Simulation summary

GGA-PBEsol predicts that Zn2InNi2Ca (No. 164) has a bulk modulus of 73 GPa.
r2SCAN+rVV10 predicts that AlGaV2O8 (Cm) has an energy of formation of -2.62 eV per atom.
GGA-PBEsol gives Pb4SSe2Te (P4/mmm) (+0.5% biaxial strain in the (001) plane) (remark: without LO-TO splitting) a top optical phonon of 183 cm⁻¹.
PET-OMAD-S+D3(BJ) (machine-learned potential) gives HfLa2MgO6 (No. 148) (remark: without LO-TO splitting) a top optical phonon of 684 cm⁻¹.